Calculations on a free-standing ($\bar{1}$01) slab of monoclinic (P21/c) HfO$_2$ with 8 cation layers (exchange of one O for 2 F on both faces, 2 per face per 35 Å² cell) with LDA on r2SCAN+rVV10 geometries (remark: not checked against measurements) yield a surface energy σ (mean of both faces, relative to the crystal and free HF and H2O at 0 K) of -0.41 J m-2, an E$_{rel}$ w.r.t. bulk monoclinic P21/c, HF(g) and H$_2$O(g) at 0 K of -112.3 meV per cation, a ΔE$_{rxn}$ per O exchanged for 2 F (clean-slab reference, HF consumed, H$_2$O formed, negative if favored) of -2.304 eV and a magnitude of the vacuum potential step across the slab of 0.00 eV.

Calculations on a free-standing (101) slab of monoclinic (P21/c) ZrO$_2$ with 12 cation layers (pristine surface) with LDA on r2SCAN+rVV10 geometries (remark: not checked against measurements) yield a surface energy σ (mean of both faces) of 1.85 J m-2, an energy above the bulk monoclinic (P21/c) polymorph of 400.6 meV per cation and a magnitude of the vacuum potential step across the slab of 0.01 eV.

With r2SCAN on r2SCAN+rVV10 geometries, we obtain for a vacuum-separated Hf$_{0.5}$Zr$_{0.5}$O$_2$ (010) slab containing 4 cation planes and constructed from the nonpolar orthorhombic structure (space group Pbcn) (hkl relative to a 4.9 Å × 5.7 Å × 5.2 Å cell, alternating Hf and Zr cation planes, unpassivated) (remark: not checked against measurements) a surface energy σ (mean of both faces) of 1.39 J m-2, an energy above the bulk monoclinic (P21/c) polymorph of 665.5 meV per cation, an energy of the parent bulk crystal relative to the bulk monoclinic (P21/c) phase of 107.4 meV per cation and a magnitude of the vacuum potential step across the slab of 0.17 eV.